DFT results

| Compound | Case | Method | Hirshfeld charge on W [e] | Hirshfeld spin population ρ<sub>spin</sub>(W) |
|---|---|---|---|---|
| gaseous W(C2H4)(CO)5⁻ | doublet, in loosely held pieces, anion of: pentacarbonyl(ethylene)tungsten | ωB97X-D3(BJ) | -0.02 | 0.28 |